[r2SCAN+rVV10] CsBa2US5 [No. 71]: band center ε_5f − E_VBM of occupied U states = -0.93 eV, number of electrons in occupied 3p states per S atom = 4.9, band center ε_3p − E_VBM of occupied S states = -1.76 eV
[r2SCAN] TlAg2AsS4 [No. 23]: band center ε_4s − E_VBM of occupied As states = -13.94 eV, number of electrons in occupied 4p states per As atom = 2.7, number of electrons in occupied 3p states per S atom = 4.6, band center ε_3p − E_VBM of occupied S states = -3.51 eV
[r2SCAN+rVV10] Cs3InS3 [No. 12]: band center ε_3p − E_VBM of occupied S states = -0.82 eV
[r2SCAN+rVV10] Ba3InSe4Cl [I4/mcm]: band center ε_4p − E_VBM of occupied Se states = -1.27 eV, number of electrons in occupied 3p states per Cl atom = 5.8, band center ε_3p − E_VBM of occupied Cl states = -2.97 eV